DFT results

crystal & method & result \\
\hline
film of tetragonal SrAu2O4(110) on tetragonal Ga2AsP(100) [zincblende (110)] & r²SCAN+rVV10 & work of separation 2.10 J/m^2; smallest cross-interface atomic separation 1.66 angstrom; interface dipole potential 0.126 eV \\
Fm-3m SnTe(110) on I-42d CuInSe2(101) & r²SCAN+rVV10 with HSE06 band edges & VBO (SnTe relative to CuInSe2) 0.674 eV; CBO (SnTe relative to CuInSe2) 0.187 eV \\